First-principles data

We ran r²SCAN on Sc3Si2 in P63mc, hexagonal and found that its modulus of rigidity is 66 GPa and its E-modulus is 158 GPa.
We ran r²SCAN on a (0001)-oriented Zr8CsTe9 surface in P-6m2, hexagonal and found that its vacuum work function is 1.83 eV.
We ran GGA-PBEsol on Ir3Hf5B in P63/mcm, hexagonal and found that its E_form is -0.71 eV per atom.
When Sr4NaB3N6 in Im-3m, cubic is calculated with GGA-PBEsol, the E_form is -1.11 eV per atom.
We ran r²SCAN on a (114)-oriented Zn2CuNi12V surface in P4/mmm, tetragonal and found that its surface energy σ is 2.09 J/m^2.
When LiYC3Te2 in P21/m is calculated with r2SCAN+rVV10, the net spin moment is 0.00 μB per atom.
When the (20-21) surface of PtIn in P6/mmm is calculated with r²SCAN, the vacuum work function is 4.41 eV.
When KBC7 in P-6m2, hexagonal is calculated with r2SCAN+rVV10, the modulus of rigidity is 69 GPa and the E-modulus is 171 GPa.